We ran r2SCAN+U on orthorhombic Ce2 O5 Ra1 V1 (No. 71) and found that its net magnetization is 0.00 μB per atom.